Computed values

1. ClCs₂I₅Th (space group I4mm): r2SCAN+rVV10 d_NN(Th–Cl) 2.64 Å, d_NN(Th–I) 3.05 Å, d_NN(Cs–I) 4.12 Å
2. Ba₂BiNNi (space group P4/mmm): r2SCAN+rVV10 d_NN(Ni–N) 1.77 Å, d_NN(Ba–N) 3.04 Å, d_NN(Ba–Bi) 3.52 Å
3. CrCuGaO₄ (space group P4₁22): r2SCAN+U d_NN(Cu–O) 1.96 Å, d_NN(Cr–O) 1.98 Å, d_NN(Ga–O) 1.98 Å
4. Br₆CsHPu (space group P1): r2SCAN+rVV10 d_NN(H–Br) 1.54 Å, d_NN(Pu–Br) 2.69 Å, d_NN(Cs–Br) 3.65 Å
5. STeTl₄ (space group C2/c): r2SCAN+rVV10 d_NN(Tl–S) 2.89 Å, d_NN(Tl–Te) 3.22 Å
6. Bi₂CdEu (space group I4/mmm): r2SCAN+rVV10 d_NN(Cd–Bi) 3.06 Å, Bi–Bi nearest-neighbor distance 3.26 Å, d_NN(Eu–Bi) 3.39 Å
7. FI₆Li₄Mn (space group F-43m): r2SCAN+U+rVV10 d_NN(Li–F) 1.91 Å, d_NN(Li–I) 2.78 Å, d_NN(Mn–I) 2.82 Å
8. Ra3Ge2B6O16 (space group P-1): r2SCAN meta-GGA d_NN(B–O) 1.33 Å, d_NN(Ge–O) 1.74 Å, d_NN(Ra–O) 2.76 Å